First-principles data

Be17Ta2 (R-3m) by PBEsol → density of states within about 0.4 eV of the Fermi level 0.174 states/eV per atom
VMoC (P3m1), (11-20)-oriented surface, 7.4 Å thick by BEEF-vdW → work function 4.15 eV
LaYCu2O4 (P-3m1) by HSE06 → theoretical widest gap near the Fermi level 3.893 eV, theoretical gap between filled and empty levels 3.893 eV
Na2TeF6 (P312) by PBEsol → elastic Debye temperature 257.2 K
Y3Cu2Au (P4/mmm) by r²SCAN+SOC → volume 21.5 Å³ per atom
BaCaBiBr (R-3m), (10-11)-oriented surface, 13.5 Å thick by r2SCAN → electron affinity 1.72 eV
CoAu3Al6 (P3m1) by HSE12s → density of states within about 0.4 eV of the Fermi level 0.173 states/eV per atom
VRu3 (P63/mmc), (10-10)-oriented surface, 9.3 Å thick by r²SCAN+SOC → surface energy 2.52 J/m²
ScZrRuGa (P4mm), (110)-oriented surface, 4.6 Å thick by r²SCAN+SOC → surface energy 1.68 J/m²
BaIrAs2 (Cmcm) by r2SCAN → lattice constant a 4.647 Å, lattice constant b 17.30 Å, lattice constant c 4.571 Å, density 8.666 g/cm³, mean distance to the nearest neighbour 2.699 Å, shortest distance between two atoms 2.449 Å
Y3RhAgPdGa3 (P-6) by MACE-MPA-0 (machine-learned potential) → formation energy -0.75 eV per atom
zincblende mercury sulfide, vanadium on the Hg site, substituted fraction x = 1/27 by optPBE-vdW (remark: doubtful: it includes the strain energy of another functional's geometry) → substitution energy -1.35 eV
SrCuP (P63/mmc) by r2SCAN → density of states within about 0.4 eV of the Fermi level 0.117 states/eV per atom
BaCeI4 (C2/c) by r2SCAN → density of states within about 0.4 eV of the Fermi level 0.423 states/eV per atom, spin polarisation near the Fermi level 74.32 %, largest spin moment on one atom 1.618 μB
Ti2RhN (R-3m), (11-20) surface, 5.8 Å film by HISS → theoretical band gap 0.00 eV
Mg2Cd3Se3Te2 (R3m), (11-20) surface, 6.6 Å film by PBEsol → surface energy 0.36 J/m²
Sc3IrO7 (C2221), neutral Sc-on-Ir antisite, 44-atom cell, from the pure elements by PBEsol (remark: not the ground state; doubtful) → formation energy -5.83 eV
MgSc2Ge2 (P4/mbm), (100)-oriented surface, 13.9 Å thick by PBEsol → density of states within about 0.2 eV of the Fermi level 0.442 states/eV per atom
Lu2SnGeO7 (Imma) by HSE03 → median energy of the optical transitions 10.87 eV
Sc2Rh4Pt2B (I4/mmm), (101)-oriented surface, 4.6 Å thick by HSE06 → theoretical band gap 0.00 eV
Cs4TeHI (I4mm), (100)-oriented surface, 5.6 Å thick by r2SCAN → surface energy 0.13 J/m²
Ca3Au8Si3 (P-1), neutral Au vacancy (site 2 of 4), 28-atom cell by r2SCAN → density of states within about 0.4 eV of the Fermi level 0.366 states/eV per atom
Hf5MoFe4 (P4/mmm), (110)-oriented surface, 6.6 Å thick by r2SCAN → mean distance to the nearest neighbour 2.713 Å, distance between the film's outermost nuclei 4.639 Å, shortest distance between two atoms 2.664 Å
YAlO3 (Pnma), Fe substituting for Al, 1 in 8 by HSE06 → lattice constant a 5.368 Å, lattice constant b 7.392 Å, lattice constant c 5.182 Å, mean distance from the doped site to its 6 nearest neighbours 1.989 Å, change in volume per atom 1.503 %
MgAg3ZnGa (P21/m) by HSE06 (remark: doubtful: it includes the strain energy of another functional's geometry) → formation energy -0.07 eV per atom
lithium hexafluoroplatinate(IV) (P42/mnm), (100)-oriented surface, 4.6 Å thick by HISS → theoretical band gap 3.20 eV
AgCuTeO (P4/nmm), (100)-oriented surface, 3.8 Å thick by LDA (remark: doubtful) → density of states within about 0.2 eV of the Fermi level 0.599 states/eV per atom
Ti4MoBi (C2/m), (110)-oriented surface, 12.9 Å thick by r2SCAN → work function 3.93 eV
Ti6HfIn (Amm2) by PET-OMat-S (machine-learned potential) → volume 18.5 Å³ per atom
IrCu (P4/nmm), (001)-oriented surface, 14.0 Å thick by r2SCAN → work function 5.72 eV
tantalum ditelluride, vanadium on the Ta site in a sheet, substituted fraction x = 1/12 by mBEEF (remark: doubtful: the moment doesn't fit the electron count, so bands are partly filled on this k-mesh) → net spin moment of the cell 11.76 μB, largest spin moment on one atom 1.991 μB
RbLiCrO4 (P31c), neutral Li vacancy defect, supercell size: 42 atoms by r2SCAN → mean outward shift of the defect site's first shell of neighbours 0.173 Å, largest shift of a host atom 0.194 Å